Calculated properties

compound	space group	case	method	remark	result
LaYLu2O6	Pm	-2% uniaxial strain along [100]	PBEsol	doubtful	hole mass (harmonic mean over directions) 1.118 m_e
Ag5PS4I2	Amm2	+2% biaxial strain in the (001) plane, other dimensions held	PBE	-	calculated smallest direct gap 1.307 eV